Calculated properties

At the DFT-PBEsol level, the band of the antisymmetric C-H stretch of CH3 bonded to C (12 modes per cell) at the reacting site after the step N-H* + Mo(NtBu)2(NMe2)2 → N-Mo(NtBu)2(NMe2)* + HNMe2 on β-Si3N4(0001) surface terminated with 6.0 NH2 and 6.0 NH per nm² (lateral cell size 1.5 nm²) (remark: the product may have lower forms) shows a bond length averaged over the stretching bonds of 1.103 Å.

At the rev-vdW-DF2 level, the band of the symmetric C-H stretch of CH3 bonded to O (3 modes per cell) at the reacting site after the step O-H* + Si(nPr)(OMe)3 → O-Si(OMe)3* + C3H8 on amorphous SiO2 with a surface OH density of 4.1 nm⁻² (lateral cell size 1.5 nm²) (remark: one small patch, and a learned potential made the glass; the product may have lower forms) shows a bond length averaged over the stretching bonds of 1.102 Å.

At the DFT-PBEsol level, the band of the O-H stretch of hydrogen-bonded OH bonded to Al, Ga and In (one mode per cell) at the reacting site after the step O-H* + O-AlMe2* → (O)2AlMe* + CH4 (earlier: AlMe3 monomer binds at O-H and loses Me as CH4) on amorphous InGaZnO4 with a surface OH density of 6.9 nm⁻² (lateral cell size 1.2 nm²) (remark: one small patch, and a learned potential made the glass; another conformer than in r2SCAN+rVV10; the product may have lower forms) shows a bond length averaged over the stretching bonds of 1.014 Å.

At the r2SCAN+rVV10 level, the band of the C-H stretch of CH2 bonded to C and N (the lower in wavenumber of 2 such; 3 modes per cell) at the reacting site after the step N-H* + Hf(NEtMe)4 → N-Hf(NEtMe)3* + HNEtMe on Si(100)-(2×1) surface made up of H–Si–Si–NH2 dimers with all NH2 groups on one side of the row (lateral cell size 1.2 nm²) (remark: the product may have lower forms) shows a bond length averaged over the stretching bonds of 1.106 Å and a bond-projected interatomic force constant in Cartesian coordinates of 26.0 eV/Å².

At the DFT-PBEsol level, the band of the O-H stretch of OH bonded to two Ir (one mode per cell) at the reacting site before the step OH* → O* + H* (earlier: OH is adsorbed alone) on Ir(111) with no preadsorbed species (lateral cell size 1.0 nm²) shows a bond length averaged over the stretching bonds of 0.984 Å.

According to rev-vdW-DF2, the band of the Hf-Cl stretch of Cl bonded to Hf (2 modes per cell) at the reacting site after the step O-H* + HfCl4 → O-HfCl3* + HCl on AlN(10-10), with one OH on each top Al and one H on each top N (0.9 nm² cell) (remark: the product may have lower forms) has a bond length averaged over the stretching bonds of 2.381 Å.

At the rev-vdW-DF2 level, the band of the antisymmetric Rh-O stretch of O bonded to C and three Rh (mixed with the skeletal bend at Rh bonded to O and 9 Rh; the lower in wavenumber of 2 such; one mode per cell) at the reacting site before the step OMe* + H* → MeOH (earlier: MeOH dissociates at a bond to H) on Rh(111) with no preadsorbed species (lateral cell size 1.0 nm²) shows a bond length averaged over the stretching bonds of 2.145 Å.

At the rev-vdW-DF2 level, the band of the antisymmetric C-H stretch of CH3 bonded to N (2 modes per cell) at the reacting site after the step NMe2* → MeN=CH2* + H* (earlier: NMe2 is adsorbed alone) on Ru(0001) with no preadsorbed species (lateral cell size 1.0 nm²) (remark: the product may have lower forms) shows a bond length averaged over the stretching bonds of 1.106 Å.

According to rev-vdW-DF2, the band of the antisymmetric Hf-N stretch of N bonded to two C and Hf (mixed with the rock of CH3 bonded to N; symmetric N-C stretch of CH3 bonded to N; 2 modes per cell) at the reacting site after the step Si-H* + Hf(NMe2)4 → Si-Hf(NMe2)3* + HNMe2 on Si0.5Ge0.5(100)-(2×1), with one H on each dimer atom (1.2 nm² cell) (remark: one random arrangement of the alloy; the product may have lower forms) has a bond length averaged over the stretching bonds of 2.017 Å.

At the rev-vdW-DF2 level, the band of the C-H stretch of CH bonded to two C and N (2 modes per cell) at the reacting site after the step SiH3(NiPr2) → SiH3* + NiPr2* on Mo(110) with no preadsorbed species (lateral cell size 1.1 nm²) (remark: the product may have lower forms) shows a bond length averaged over the stretching bonds of 1.133 Å.

According to DFT-PBEsol, the band of the symmetric Si-C stretch of CH3 bonded to Si (one mode per cell) at the reacting site after the step SiMe2(NMe2)2 → SiMe2(NMe2)* + NMe2* on bare (-111) surface of monoclinic HfO2 (lateral cell size 1.3 nm²) (remark: the product may have lower forms) has a bond length averaged over the stretching bonds of 1.855 Å.

At the rev-vdW-DF2 level, the band of the Si-O stretch of OH bonded to Si (3 modes per cell) at the reacting site before the step O-H* + SiMe3(NMe2) → O-SiMe3* + HNMe2 on 4H-SiC(0001) surface with each topmost Si atom terminated by one OH group (lateral cell size 1.0 nm²) (remark: an idealized termination) shows a bond length averaged over the stretching bonds of 1.670 Å.

At the DFT-PBEsol level, the band of the antisymmetric Si-C stretch of CH3 bonded to Si (mixed with the Al-O stretch of OH bonded to two Al; rock of CH3 bonded to Si; 2 modes per cell) at the reacting site before the step O-SiMe3* + AlMe3 → O-AlMe2* + SiMe4 (earlier: SiMe3(NMe2) binds at O-H and loses NMe2 as HNMe2) on hydroxyl-covered (0001) face of alpha-Al2O3 with 15.3 bridged OH groups/nm² (lateral cell size 1.4 nm²) shows a bond length averaged over the stretching bonds of 1.886 Å.